Simulation summary

[DFT (PBEsol)] V₃PtS₇Te (R3m): formation enthalpy = -0.68 eV per atom
[DFT-LDA] Ge₉Si₂C (P3m1), V_Ge[0] (site 7 of 9), relative to the pure elements, supercell of 48 atoms (remark: doubtful: it includes the strain energy of another functional's geometry): ΔEf = 2.02 eV
[r2SCAN+D4] Ga5AlAs2Sb4 (Cm), neutral Ga-on-As antisite (next to 4 Ga), 36-atom cell, from the pure elements: ΔEf = 1.62 eV
[PBEsol+DMFT] TiZn3 (P63/mmc): calculated band gap Eg = 0.00 eV
[r2SCAN meta-GGA] Sr₃CaSn₂O₈ (Amm2): cell volume per atom = 14.6 A^3/atom
[PET-OMAD-S (machine-learned potential)] CaPtAl₄ (Cmcm): bulk elastic modulus = 78 GPa
[optB88-vdW] AgAuS (P2₁/m), As_S, site fraction 1/12 (remark: doubtful: it includes the strain energy of another functional's geometry): energy of substitution = 1.26 eV
[SevenNet-0 (machine-learned potential)] (001) La₅P₄S surface (I4/mmm), 14.9 Å thick film: specific surface energy = 0.57 J/m^2